Simulation summary

MnClF (space group No. 156); r²SCAN+rVV10; average volume per atom: 16.8 A^3/atom
CsNaWO$_4$ (space group No. 82); DFT (r2SCAN); average volume per atom: 22.5 A^3/atom